compound  symmetry  case  theory  remark  isotropic component of the aluminum-27 hyperfine interaction [MHz]  axial part b of the aluminum-27 hyperfine interaction (A∥ = A_iso + 2b) [MHz]
corundum (aluminum oxide)  -  Ge–La complex (Ge_Al–La_Al), charge +2, spin 1/2, about C1 symmetry, nucleus: Al with 6 O at 1.78 to 2.24 Å, 2.24 Å from the atom with the most spin  r²SCAN on HSE06 geometries  the isotropic part lacks core polarization  -15.5  -0.40
wurtzite aluminum nitride  P63mc  Li–S complex (Li_Al–S_N), charge +1, spin 1, about Cs symmetry, nucleus: Al with 4 N at 1.87 to 1.89 Å, 1.89 Å from the atom with the most spin, mean of 4 alike  DD-PBE0 on HSE06 geometries  the isotropic part lacks core polarization  -13.9  0.43